Computed values

According to PBEsol, Al₇PSb₆ (I4̄m2) has a B_0 of 57 GPa.

According to PBEsol+D3, the silver bismuth fluoride AgBiF₄ (I4₁/amd) has a directional harmonic mean hole mass ⟨1/m_h*⟩⁻¹ of 5.896 m_e, a G_Hill of 24.08 GPa, an E_Hill of 66.36 GPa, an elastic modulus C11 of 122.0 GPa and an elastic modulus C12 of 74.54 GPa.